Calculated properties

detailed balance with unit sticking on r²SCAN+rVV10//rev-vdW-DF2 predicts that CH3CCH adsorbed on Si-terminated CoSi2(111) (remark: the same calculation in rev-vdW-DF2 missed its lab check on binding energies) has a common logarithm of the desorption rate coefficient k_des in s⁻¹ at 200 °C of -9.9, a common logarithm of the desorption rate coefficient k_des in s⁻¹ at 300 °C of -5.1 and a common logarithm of the desorption rate coefficient k_des in s⁻¹ at 400 °C of -1.7.